{"compound": "gas-phase protolysis Pt(MeCp)(CH3)2(OH) + H2O → Pt(MeCp)(CH3)(OH)2 + CH4", "method": "PBE0-D3(BJ)//ωB97X-D3(BJ)", "remark": "the same calculation in ωB97M-V missed its lab check on transition metals' reaction enthalpies", "ΔrH(298 K) [kJ mol⁻¹]": 29.1}
{"compound": "the reaction PtF6* → PtF5* + F* on Si-terminated PtSi(011) (axes b < a < c) precovered with 17.7 Pt per nm²", "system": "1.58 nm² cell", "method": "harmonic transition-state theory on RPBE//rev-vdW-DF2", "remark": "may be too fast, as any rise to the separated fragments isn't counted", "log10 of the forward rate constant in s⁻¹ at 200 °C": 2.0, "log10 of the forward rate constant in s⁻¹ at 300 °C": 3.9, "log10 of the forward rate constant in s⁻¹ at 400 °C": 5.2, "reactive sticking coefficient at 300 °C (log10)": 0.0}
{"compound": "the reaction Rh(C2H4)2(Cp)* + O* → Rh(C2H4)2* + cyclo[CH(O)CHCHCHCH]* on Rh(100)", "method": "harmonic transition-state theory on RPBE//rev-vdW-DF2", "remark": "an adsorbate's ring lies on the surface, and has nearly left its metal; the saddle is only one stage's, and another may be higher; DFT didn't follow the whole path", "200 °C forward rate constant per site at unit coverages, log10(k/s⁻¹)": -3.8, "300 °C forward rate constant per site at unit coverages, log10(k/s⁻¹)": -1.2, "400 °C forward rate constant per site at unit coverages, log10(k/s⁻¹)": 0.7}
{"compound": "reaction 5 MoH2Cp2(g) + 3/2 Si2H6(g) → Mo5Si3(s) + 10 CpH(g) + 9/2 H2(g)", "method": "CCSD(T) with measured sublimation enthalpies and rev-vdW-DF2's formation energy of the solid", "enthalpy of reaction at 298 K [eV]": -4.43}
{"compound": "antipolar orthorhombic (Pbca) HfO2 co-doped with 6.25 cat.% Ca and 12.5 cat.% Nb", "system": "stress-free, Hf26Nb4Ca2O64 SQS supercell, one configuration", "method": "r²SCAN+rVV10", "ECN of O": 3.3, "average bond length of O [Å]": 2.120}
{"compound": "one He atom on free-standing graphene with a trivacancy", "method": "RPBE-D3(0) on r²SCAN+rVV10 geometries", "remark": "r2SCAN+rVV10 missed its lab check on the few such cases measured; assumes that the spin changes freely; partly strain, at r2SCAN+rVV10's lattice constant", "activation barrier Ea for the physisorbed species to penetrate the sheet [eV]": 1.66}
{"compound": "HfZrO4", "space_group": "Pc", "system": "F on O's site next to Ti on Hf's site, polar orthorhombic phase, Hf and Zr in alternate (001) planes, charge -1, spin 1, on the O site with 2 Hf and 1 Zr at a mean 2.11 Å, about C1 symmetry, nucleus: Hf with 7 O at 2.06 to 2.22 Å, 3.38 Å from the atom with the most spin", "method": "r²SCAN on HSE06 geometries", "remark": "hardly checked against measurements for such a metal; the isotropic part lacks core polarization", "isotropic hyperfine coupling constant of ¹⁷⁷Hf [MHz]": 5.15, "¹⁷⁷Hf dipolar HFC A_dip (A∥ = A_iso + 2A_dip) [MHz]": -0.19}
{"compound": "monoclinic hafnium(IV) oxide", "system": "W on the Hf site complexed with Al on the Hf site (WHf–AlHf), charge -1, spin 1, about C1 symmetry, nucleus: O with 1 W at 2.14 Å and 3 Hf at 2.15 to 2.26 Å, 2.14 Å from the atom with the most spin", "method": "hybrid DFT (HSE06)", "¹⁷O principal hyperfine coupling constant (smallest in magnitude) [MHz]": 0.29, "principal component of A(¹⁷O) with the second-largest magnitude [MHz]": -3.59, "largest-magnitude principal value of the ¹⁷O hyperfine tensor [MHz]": 5.25, "A_iso^core(¹⁷O) [MHz]": 1.71}